r²SCAN+rVV10 gives a surface Ir atom (bonded to 9 Ir, and to N of the adsorbate; 1.1 Å below the adsorbate-free surface's top heavy atom) beside intact adsorbed SiH3(NMe2) on Ir(111), with a quarter layer of O in fcc hollows (2×2) (coverage 0.98 per nm²) (remark: at best metastable, as a reacted form is lower) a length of the shortest iridium–iridium bond of 2.72 angstrom, a maximum Ir–Ir bond length of 2.83 angstrom and an Ir–N bond length to the adsorbate of 2.28 angstrom.